Computed values

With r²SCAN+rVV10, we obtain for BiSbSeTe$_{2}$ in P2/m a directional harmonic mean hole mass ⟨1/m$_{h}$*⟩⁻¹ of 0.136 m_0. With r2SCAN, we obtain for Cd$_{4}$SnTe$_{5}$ in R3m a directional harmonic mean hole mass ⟨1/m$_{h}$*⟩⁻¹ of 0.710 m_0. Calculations on Ag$_{2}$CdSnS$_{2}$Se$_{2}$ in Fmm2 with HLE17 (remark: doubtful) yield a directional harmonic mean hole mass ⟨1/m$_{h}$*⟩⁻¹ of 0.396 m_0. Calculations on AlBAs$_{2}$ in P-4m2 (at the lattice parameters of AlBP$_{2}$) with r2SCAN yield a directional harmonic mean hole mass ⟨1/m$_{h}$*⟩⁻¹ of 0.249 m_0. Calculations on NaGaSe$_{2}$O$_{8}$ in C2/m with HLE16 (remark: doubtful) yield a directional harmonic mean hole mass ⟨1/m$_{h}$*⟩⁻¹ of 2.607 m_0. Calculations on BaAu$_{2}$O$_{2}$ in I4$_{1}$/amd with SCAN+rVV10 yield a directional harmonic mean hole mass ⟨1/m$_{h}$*⟩⁻¹ of 0.405 m_0. With PBEsol+D3(BJ), we obtain for Li$_{2}$BaSe$_{2}$ in P-3m1 a directional harmonic mean hole mass ⟨1/m$_{h}$*⟩⁻¹ of 0.510 m_0. Calculations on CdPbTeO$_{6}$ in P312 with r2SCAN (remark: doubtful) yield a directional harmonic mean hole mass ⟨1/m$_{h}$*⟩⁻¹ of 1.424 m_0. With OFR2, we obtain for CsRbSeF6 in P3m1 (remark: doubtful) a directional harmonic mean hole mass ⟨1/m$_{h}$*⟩⁻¹ of 6.251 m_0. With AM05, we obtain for Cs3KMoWO8 in P3m1 (remark: doubtful) a directional harmonic mean hole mass ⟨1/m$_{h}$*⟩⁻¹ of 4.648 m_0. With r2SCAN, we obtain for ordered Na$_{0.5}$Li$_{1.5}$BeS$_{2}$ in Cm a directional harmonic mean hole mass ⟨1/m$_{h}$*⟩⁻¹ of 0.987 m_0, a max. Γ phonon freq. (computed cell) of 596.5 cm^-1 and an enthalpy of mixing ΔH$_{mix}$ from the Ibam end members Na$_{2}$BeS$_{2}$ and Li$_{2}$BeS$_{2}$ of 15.16 meV per atom. Calculations on CaBiTe3 in C2/m with vdW-DF3-opt2 yield a directional harmonic mean hole mass ⟨1/m$_{h}$*⟩⁻¹ of 0.327 m_0.